{"compound": "(001)-oriented orthorhombic Sr2SnO4 surface", "space_group": "Cmce, No. 64", "method": "r2SCAN", "surface energy γ [J/m^2]": 1.1}
{"compound": "(130)-oriented monoclinic LuMoO4 surface", "space_group": "C2/c, No. 15", "method": "r2SCAN", "surface energy γ [J/m^2]": 1.1}